First-principles data

* cubic carborundum (SiC) (F-43m, #216), arsenic replacing silicon at the intrinsic stacking fault on the (111) plane, charge +1: r2SCAN (VASP) Bader charge of As at the site nearest the fault plane 1.3 e, minimum As–C separation for the site nearest the fault plane 1.928 Å, off-center displacement of As at the site closest to the fault plane 0.00 Å, Bader charge on As in the bulk-like region far from the fault 1.3 e, distance from As to its nearest C neighbor in the bulk-like region far from the fault 1.928 Å, distance of the As atom from its ideal site in the bulk-like region far from the fault 0.00 Å